Zn2CdSSe2(1 0 0) slab [I-4m2, no. 119], film 10.0 angstroms in thickness
functional: Stillinger-Weber (force field)
γ_surf: 0.92 J m⁻²

Ag4Pd5Mg(1 0 1) slab [P4/mmm, no. 123], film 12.3 angstroms in thickness
functional: PET-OMat-S (machine-learned potential)
γ_surf: 1.28 J m⁻²

AlCoMn2 [F-43m, no. 216], silver atom occupying a manganese lattice site (next to 4 Co and 4 Mn), 1 out of 16
functional: PBEsol
remark: doubtful: the moment doesn't fit the electron count, so bands are partly filled on this k-mesh
net spin magnetic moment per cell: 11.11 μ_B
maximum spin magnetic moment on a single atom: 2.496 μ_B

Co12Mo2WTa [P-6m2, no. 187], rhenium atom occupying a molybdenum lattice site, 1 out of 6
functional: PBEsol
D(E) averaged from about 0.4 eV below to about 0.4 eV above E_F: 0.898 states/eV per atom
DOS spin polarization near E_F: -1.97 %
net spin magnetic moment per cell: 7.209 μ_B
maximum spin magnetic moment on a single atom: 0.269 μ_B

Au2N4TeSe [P1, no. 1]
functional: HSE06+D3(BJ)
mean atomic volume: 23.8 A^3/atom

Li2HgBr4 [P-42m], Sb substituting for Hg, 1 in 4
functional: PBEsol+D3(BJ)
net spin magnetic moment per cell: 1 μ_B
maximum spin magnetic moment on a single atom: 0.650 μ_B

SnGe3Si10 [R3m, no. 160]
functional: BLYP
D(E) averaged from about 0.4 eV below to about 0.4 eV above E_F: 0.088 states/eV per atom

Al2Ga2PAs2Sb [P1]
functional: optB88-vdW
electron band mass: 0.07 m0